Calculated properties

Formula  Symmetry  Case  Theory  Result  experiment
Lu6TeSSe  Cm  -  PET-OMat-S (machine-learned potential)  shear modulus (Hill average) 28.45 GPa; Young's modulus (Hill average) 71.80 GPa; Poisson's ratio (Hill average) 0.262; longitudinal speed of sound in a polycrystal 3.059 km/s; transverse speed of sound in a polycrystal 1.737 km/s; elastic Debye temperature 196.1 K  -
zirconium iridium nickel silicide (Zr2IrNi3Si4)  P-4m2, #115  -  r2SCAN  lattice constant a 3.845 Å; lattice constant c 9.441 Å; density 7.888 g/cm³; mean distance to the nearest neighbour 2.386 Å; shortest distance from Zr to its first shell of neighbours 2.931 Å; longest distance from Zr to its first shell of neighbours 3.427 Å  -
intermetallic Pt2NiIrAl6  P3m1, #156  -  r2SCAN+rVV10  density of states within about 0.2 eV of the Fermi level 0.272 states/eV per atom  -
magnesium cadmium zinc telluride (MgCdZn4Te6)  P3m1, #156  -  PBEsol  mean electron mass 0.09 m_e  -
UIr3  Pm-3m  -  r2SCAN+SOC  calculated band gap 0.0 eV  band gap = 0 eV (AuCu3 type, a metal, no gap)
Ga3Al3Sb2PAs3  Cm, #8  +3% [100] uniaxial strain, lateral dimensions fixed  PBEsol  hole mass (harmonic mean over directions) 0.140 m_e; energy relative to the unstrained cell 7.928 meV/atom; uniaxial stress, positive in tension 3.516 GPa  -
intermetallic Pt4Ni3Sn  I4/mmm, #139  AFM, alternating (100) planes  HSE06  calculated band gap 0.0 eV  -
Ag2SnSSe2  Cmc2_1, #36  +2.25% shear, axes [010] and [100]  HSE06  calculated smallest direct gap 0.956 eV; energy relative to the unstrained cell 0.528 meV/atom; shear stress 0.274 GPa  -